- film of monoclinic Ni3Sn4(001) on t-ZrO2(100): r2SCAN+rVV10 shortest distance across 1.92 Å, interface dipole 1.21 eV
- Fm-3m NaCl(100) on Pnma SrZnO2(001): r2SCAN+rVV10 with HSE06 band edges valence offset (film less substrate) -2.18 eV, conduction offset (film less substrate) 0.652 eV
- film of fcc Cu(110) on 4H-CdBr2(0001) [4H polytype], coincidence cell 2: r2SCAN+rVV10 (remark: this method failed a lab check: work of separation) work of separation 0.463 J/m²
- cubic TaN(100) on orthorhombic BeSiN2(010): r2SCAN+rVV10 with HSE06 band edges (remark: this method failed a lab check: a barrier's change between two metals on one substrate) electron barrier 3.25 eV, hole barrier 3.25 eV
- interface between Hf3Sr and HfO2: r2SCAN meta-GGA (remark: a learned potential made the glass; this method failed a lab check: effective work function on HfO₂) effective work function 3.27 eV
- LuBO3 (P31): DD-RSH-CAM with spin-orbit coupling calculated band gap 8.90 eV
- Y2O3(110) with a Mo(110) overlayer: r2SCAN+rVV10 (remark: this method failed a lab check: a work of adhesion's change between two substrates) work of separation 1.47 J/m², work of adhesion (at most twice the metal's surface energy) 1.47 J/m², contact angle 124 degrees
- pyrochlore-type La2Zr2O7(110)/half-Heusler TaRuSb(110) stack: r2SCAN+rVV10 with HSE06 band edges valence offset (film less substrate) -3.35 eV, conduction offset (film less substrate) 0.954 eV
- Pnma LaCrO3(100) on Pnma LaGaO3(100): r2SCAN+rVV10 with HSE06 band edges valence offset (film less substrate) 0.946 eV, conduction offset (film less substrate) -0.152 eV
- In0.8125Ga0.1875As/In0.375Al0.625As0.875Sb0.125 on InAs(001): HSE06 + SOC electron barrier from the first layer into the second 0.726 eV, hole barrier from the first layer into the second 0.0448 eV, calculated first layer's gap 0.262 eV, calculated second layer's gap 1.03 eV
- Ti2AlC on CdSe(0001): r2SCAN with HSE06 band edges (remark: this method failed a lab check: a barrier's change between two contacts on one III–V crystal; this method failed a lab check: a barrier's change between two nitrides or other such compounds on Si or Ge) electron barrier -0.627 eV, hole barrier 2.04 eV
- interface of In0.625Ga0.375As with AlAs0.5625Sb0.4375 on a (001) InP substrate: HSE06 + SOC electron barrier from the first layer into the second 0.910 eV, hole barrier from the first layer into the second 0.106 eV, calculated first layer's gap 0.536 eV, calculated second layer's gap 1.55 eV